[r²SCAN] manganese zinc carbide (Mn₂ZnC) [R-3m]: nearest-neighbour Mn–C distance = 1.97 Å, nearest-neighbour Mn–Zn distance = 2.68 Å
[r²SCAN + SOC] Cr-Pd-Pt compound CrPd₂Pt [P4/mmm]: magnetocrystalline anisotropy K = -3.09 MJ/m³, magneto-crystalline anisotropy energy E_MCA = -1.1 meV per magnetic atom
[r²SCAN] Ta-Ru-Ga compound Ta₂Ru₃Ga [P4/mmm], Mössbauer signal from 99Ru nuclei: mean IS (vs. metallic Ru) = -0.22 mm/s
[r²SCAN] Hf-V-In compound HfV₄In [F-43m]: reflectance at 450 nm = 54 %, reflectance at 550 nm = 56 %, reflectance at 633 nm = 59 %, reflectance at 650 nm = 59 %
[r²SCAN] Hf2CrPd [P4/mmm]: Curie point Tc = 492 K, magnetic transition temperature from mean-field theory (MFT) = 710 K, ΘCW = 710 K, magnon bandwidth = 553 meV
[r²SCAN] SrPt2SnSb [P4/nmm]: ε2^inter(3 eV) = 6.2, ε2^inter(5 eV) = 6.5
[r²SCAN] Mg-Ni-Ag compound Mg₅NiAg₆ [Immm]: spectral width of the hyperbolic regime = 0.00 eV, average interband ε₂ between 800 and 2500 nm = 35
[r²SCAN] URh2B2C [I4/mmm]: Vzz(C) = -2.45 ×10²¹ V/m², EFG asymmetry parameter η at the C site = 0.12
[HSE06] francium rubidium molybdenum fluoride (Fr₂RbMoF₆) [Fm-3m]: maximum absolute site-projected moment within Mo spheres = 1.74 Bohr magnetons
[r²SCAN] Ni-Rh-Ir compound NiRh₂Ir [P4mm]: unscreened Drude plasma energy = 7.34 eV, smallest principal value of unscreened ħω_p = 6.94 eV, energy of the lowest plasmon mode = 8.81 eV, plasmonic quality factor −ε1/ε2 at 633 nm = 1.0, solar-weighted absorptance of an optically thick sample = 19 %, T_vis of a 10 nm film = 11 %
[r²SCAN+rVV10] Ca-Ru compound Ca₃Ru [Cmcm]: Vzz(Ru) = -1.79 ×10²¹ V/m², EFG asymmetry parameter η at the Ru site = 0.20, Ru quadrupolar coupling magnitude = 19.9 MHz, highest pure quadrupole resonance frequency of ruthenium = 5.93 MHz
[r²SCAN] CdO₈PbSe₂ [R-3]: calculated spin-orbit-corrected direct band-gap energy = 3.89 eV
[r²SCAN] Ti2RhGa [P4/mmm]: C11 = 170 GPa, C12 = 137 GPa, C13 = 149 GPa, C33 = 188 GPa, C44 = 84.3 GPa, C66 = 57.8 GPa
[r²SCAN] lanthanum silver zinc silicide (La₂AgZn₄Si₃) [P-4m2]: zinc 3d occupation number per atom = 9.9, barycentre of the filled part of the Zn 3d band referenced to the Fermi energy = -7.96 eV, silicon 3p occupation number per atom = 3.6, barycentre of the filled part of the Si 3p band referenced to the Fermi energy = -3.23 eV
[r²SCAN] vanadium palladium antimonide (VPd₁₂Sb₃) [P4/mmm]: shortest Pd–Pd distance = 2.75 Å, nearest-neighbour V–Pd distance = 2.75 Å, nearest-neighbour Pd–Sb distance = 2.79 Å
[r²SCAN] Ca-Ag-Al compound CaAg₃Al₂ [Cmmm]: absorption cross section per unit volume of a small sphere in water from 400 to 700 nm = 23 μm²/μm³, absorption cross section per unit volume of a small sphere in water from 700 to 1350 nm = 4.9 μm²/μm³